First-principles data

At the r2SCAN+rVV10 level, VSe₄I (space group C2/c) shows a Se–Se nearest-neighbor distance of 2.32 angstrom, a distance between the nearest vanadium and selenium atoms of 2.54 angstrom and an I–I nearest-neighbor distance of 3.18 angstrom.
According to r²SCAN, Ca₂CuNiN₂ (space group Pmmm) has a distance between the nearest nickel and nitrogen atoms of 1.76 angstrom, a distance between the nearest copper and nitrogen atoms of 1.84 angstrom and a distance between the nearest calcium and nitrogen atoms of 2.45 angstrom.
According to r²SCAN, CsK₂HgF₆ (space group P2₁/c) has a distance between the nearest mercury and fluorine atoms of 2.08 angstrom, a distance between the nearest potassium and fluorine atoms of 2.56 angstrom and a distance between the nearest cesium and fluorine atoms of 2.83 angstrom.
According to r²SCAN, LiAgF₂ (space group C2/m) has a distance between the nearest lithium and fluorine atoms of 2.02 angstrom and a distance between the nearest silver and fluorine atoms of 2.13 angstrom.